Simulation summary

Calculations on WN in P-62m (on the lattice of TaN) with HSE yield a calculated band gap of 0.00 eV.